DFT results

At the HSE06 level, CsYW$_2$O$_8$ (P$\bar{3}$m1) shows an average volume per atom of 22 Å³/atom. According to DD-RSH-CAM, M'-type LuTaO$_4$ (+1.2% equibiaxial strain in (100)) has a theoretical direct gap E$_g$,dir of 7.330 eV.